Computed values

* YHfCo2 (No. 123): r2SCAN bulk modulus B 111 GPa
* Ti4FeRu (No. 38): r2SCAN bulk modulus B 144 GPa
* W2MnFe3 (No. 194): r2SCAN bulk modulus B 224 GPa
* TbP (No. 225): r2SCAN bulk modulus B 91 GPa
* BaSr2Ga2Al3 (P63/mmc): r2SCAN bulk modulus B 44 GPa
* Pd6AuIn8 (No. 148): r2SCAN bulk modulus B 108 GPa
* Ag2Al5 (C2/m): r2SCAN bulk modulus B 98 GPa
* Cu2FeAlO4 (P-3m1): r2SCAN+U bulk modulus B 173 GPa